[Mn(C$_{3}$H$_{4}$N$_{2}$)(OH)(H$_{2}$O)$_{4}$]⁺(aq), distorted octahedral, sextet, ligand bound by 1 ring N, protonated at ring N; ligand, in any protonation state: imidazole / ωB97M-V/SMD//B3LYP-D4 with no outer waters / Wiberg bond order from Mn to the ligand's ring N: 0.21 / Wiberg bond order from Mn to hydroxide: 0.29 / lowest Wiberg bond order from Mn to water: 0.07 / highest Wiberg bond order from Mn to water: 0.14